monoclinic Bi$_{2}$Sn$_{4}$Se$_{7}$ (bismuth tin selenide) (space group C2/m, No. 12); r2SCAN+rVV10; bulk modulus: 38 GPa
monoclinic TlBSe$_{3}$ (space group Cc, No. 9); evGW0 from r2SCAN; E$_{g}$^dir (evGW₀): 2.58 eV